r2SCAN+rVV10 run on isolated slab with 2 metal-atom layers built from bulk ferroelectric Pca21 ZrO2 in the (100) orientation, bulk P ∥ c, clean slab (remark: this method missed its lab check; the film left that phase as it relaxed, and what it became depends on the search) finished: change from the bulk in the spacing between cation layers 1 and 2 (counted from the surface, mean of both faces) = 1.4 %
HSE06 on r2SCAN geometries run on amorphous In-Ga-Zn oxide (In:Ga:Zn = 5:1:6), O atom (bonded to 2 In, 1 Ga and 1 Zn; 2.56 Å from the defect) at an O vacancy holding one H (charge +1; as H on metal; the missing O was bonded to 1 In, 1 Ga and 2 Zn; nearest metals Ga at 1.8 Å, Zn at 2.0 Å, In at 2.1 Å, Zn at 2.7 Å and Zn at 3.0 Å) (remark: such values missed their lab check; a learned potential made the glass) finished: quadrupole coupling C_Q of ¹⁷O = -2.07 MHz
rev-vdW-DF2//r2SCAN+rVV10 run on initially bare β-Si3N4(10-10), after replacing 2 N by 3 O at 6.0 places per nm², reaction 2 N(surface) + 3/2 O2(g) → 3 O(surface) + N2(g), 1.32 nm² cell (remark: not checked against measurements; the slab may be too thin) finished: mean reaction energy (from zero up to this coverage) = -10.65 eV
HSE06 run on wurtzite GaN (space group P63mc, hexagonal), Ti at the Ga position, N↑ − N↓ equivalent to 0 μB at q = +1 and 1 μB at q = 0 finished: transition level above valence band (+1/0) = 2.96 eV, transition level below conduction band (+1/0) = 0.26 eV
transition-state theory with Eckart tunneling on ωB97M-V//ωB97X-D3(BJ) run on gas-phase reaction MoCl5 + cyclo[OSiH2OSiH2] → Mo(OSiH2OSiH2Cl)Cl4, second reactant: a molecular model of a siloxane ring of two Si; surface modeled: silica (remark: not checked against measurements; overstated, as the saddle lies below the reactants) finished: log10 of the reaction probability per collision (100 °C, high-pressure limit) = -0.4, log10 of the reaction probability per collision (200 °C, high-pressure limit) = -1.4, log10 of the reaction probability per collision (300 °C, high-pressure limit) = -2.1, log10 of the reaction probability per collision (400 °C, high-pressure limit) = -2.6
PBE0-D3(BJ)//ωB97X-D3(BJ) run on gas-phase reaction between MoO2I2 and HCHO yielding the addition product Mo(HCOO)(OH)I2 (remark: not checked against measurements) finished: reaction enthalpy at 298 K = -61.4 kJ/mol
r2SCAN ΔSCF on r2SCAN+rVV10 geometries run on W(110) (clean surface), Al atom (in C4H10AlO; bonded to O and C, and to 2 W of the surface) of reacted AlMe2(OiPr) (split into C4H10AlO (on W) and CH3 (on W)), surface coverage 0.88 nm⁻² (remark: its lab check passed, but had no case like this; its calibration, in a metal, may not carry over; other products may be lower) finished: core-level Al 2p3/2 binding energy (from the Fermi level, calibrated to one measured line) = 72.58 eV
scalar-relativistic r2SCAN run on Ga–Lu pair (neutral atoms, isolated), lowest-lying state found, taken as positive with the positive pole at Lu finished: dipole moment (2.4 Å apart) = 1.84 D
r2SCAN-D4//ωB97X-D3(BJ) run on gas-phase bond fission of CHF3 yielding CHF2 + F (remark: not checked against measurements) finished: bond dissociation energy at 0 K = 5.28 eV
binary-encounter-Bethe (BEB) theory on Hartree-Fock orbitals with an ωB97M-V threshold run on gaseous Mo(CO)4(OH2), name: aquatetracarbonylmolybdenum (remark: not checked against measurements; Hartree-Fock's electronic state may differ from DFT's) finished: peak total electron-impact ionization cross section = 18.5 Å², electron energy at the peak of the ionization cross section = 88 eV
r2SCAN+rVV10 run on m-Hf0.5Zr0.5O2 (010) slab in vacuum (P21/c, 6 cation layers), alternating planes of hafnium and zirconium, uptake of 2 HCl per 27 Å² cell on each face (remark: the same calculation in HSE06 missed its lab check; sensitive to the arrangement of H; the k-mesh can miss a band edge) finished: ionisation energy (from the bulk band edge, mean of both faces) = 8.48 eV
r2SCAN on r2SCAN+rVV10 geometries run on gaseous triethoxoaluminium (Al(OEt)3), Al atom (bonded to 3 O), isolated molecule finished: Bader charge of Al (ground state) = 2.44 e, Bader charge of Al (with the core hole, counting its charge) = 2.82 e
r2SCAN+rVV10//rev-vdW-DF2 run on CCN adsorbed on the Si-terminated NbSi2(10-12) surface (remark: the same calculation in rev-vdW-DF2 missed its lab check; the surface itself rearranges) finished: formation energy (against CH4(g), NH3(g) and H2(g)) = 3.48 eV
r2SCAN-D4//ωB97X-D3(BJ) run on electron-impact ion-pair formation from gas-phase RuF(CO)4 giving Ru(CO)4⁺ and F⁻ (remark: not checked against measurements) finished: thermochemical threshold energy at 0 K = 8.03 eV
r2SCAN run on hydrogen interstitial (H_i) in amorphous Ga-Zn oxide with Ga:Zn = 5:1, number of atoms: 174, sample index: 8 (remark: a learned potential made the glass; not checked against measurements) finished: mean energy over all O sites, relative to the most stable form found (charge +1) = 0.84 eV, standard deviation of the energy over all O sites (charge +1) = 0.38 eV
r2SCAN+rVV10 run on α-cristobalite SiO2(101) slab bearing 4.9 single silanols (≡Si-OH) per square nanometer of surface, band of the Si-H stretch of SiH2 bonded to two O (2 modes per cell) at the reacting site after the step O-SiH3* + H2O → O-SiH2(OH)* + H2 (earlier: SiH3(NiPr2) binds at O-H and loses NiPr2 as HNiPr2), 1.6 nm² supercell (remark: such values missed their lab check in r2SCAN+rVV10; the product may have lower forms) finished: harmonic wavenumber (intensity-weighted mean) = 2257 cm-1, anharmonic wavenumber (Morse estimate) = 2182 cm-1, harmonic wavenumber with D in place of H = 1624 cm-1